| compound | symmetry | method | result |
|---|---|---|---|
| K4V2S7 | C2/m | r2SCAN+rVV10 | minimum vanadium–sulfur bond distance d_min 2.10 angstrom; minimum potassium–sulfur bond distance d_min 2.99 angstrom |
| CsSm₂CuS₄ | Cmcm | r2SCAN+rVV10 | minimum copper–sulfur bond distance d_min 2.33 angstrom; minimum samarium–sulfur bond distance d_min 2.74 angstrom; minimum cesium–sulfur bond distance d_min 3.33 angstrom |
| Mo2(PO4)3 | P-1 | r2SCAN+U | minimum phosphorus–oxygen bond distance d_min 1.50 angstrom; minimum molybdenum–oxygen bond distance d_min 1.88 angstrom |
| MnTaS₄ | P2/m | r2SCAN+rVV10 | minimum manganese–sulfur bond distance d_min 2.41 angstrom; minimum tantalum–sulfur bond distance d_min 2.41 angstrom |